Ti₂Ho₂O₇ pyrochlore
functional: DFT (r2SCAN)
average on-site force constant of Ho: 197 N/m
average on-site force constant of Ti: 290 N/m
average on-site force constant of O: 200 N/m

monoclinic Ag₂BaSiTe₂Se₂ (C2)
functional: r2SCAN+rVV10
theoretical band gap: 0.40 eV